First-principles data

| formula | case | theory | remark | result |
|---|---|---|---|---|
| atomic hydrogen adsorbed on the Al-terminated (100) surface of RuAl with 22.3 preadsorbed ruthenium atoms per nm² | surface cell area 1.07 nm² | r2SCAN+rVV10//rev-vdW-DF2 | the same calculation in rev-vdW-DF2 missed its lab check on clean surfaces; the surface itself rearranges; may include the slab's own magnetism; the layer rearranges into a lower form than its reference; the layer is metastable | H<sub>2</sub>(g)-referenced formation energy -0.89 eV; change in adsorption energy relative to the clean surface (positive = weaker binding) -0.79 eV |
| gaseous Ni(CO)2(NMe3)⁻ | doublet, anion of: dicarbonyl(trimethylamine)nickel | ωB97X-D3(BJ) | more diffuse functions might bind the anion more; the ion is at best metastable | Ni–C distance (center to ligand) 1.748 Å; nickel–nitrogen distance 2.161 Å; C–Ni–C interatomic angle 137 deg; C–Ni–N angle 112 deg |
| Cl substituting for one Ti atom at a depth of 4.5 Å in Ti(0001) | Cl does not stay on-site when relaxed | r2SCAN+rVV10 on rescaled rev-vdW-DF2 geometries | the same calculation in rev-vdW-DF2 missed its lab check on pure metals; magnetic, but relaxed without spin; a whole plane shifted sideways, so it may depend on the slab's size | substitution energy ΔE<sub>sub</sub> (Cl source: HCl gas minus 0.5 H<sub>2</sub>, Ti sink: solid Ti) 1.08 eV |
| amorphous indium gallium zinc oxide with an atomic ratio of In:Ga:Zn = 1:3:2 | O atom (bonded to 1 In and 2 Ga; 3.19 Å from the defect) at interstitial H (charge -1; as a hydroxyl; nearest metals Zn at 2.6 Å, In at 2.6 Å, In at 2.7 Å, Ga at 3.0 Å and Ga at 3.1 Å) | HSE06 on r2SCAN geometries | such values missed their lab check; a learned potential made the glass; metals trap two of the electrons, and in HSE06 such forms are almost never as stable as charge +1; the sign means little, as η is near 1 | ¹⁷O quadrupolar coupling constant C_Q 2.98 MHz |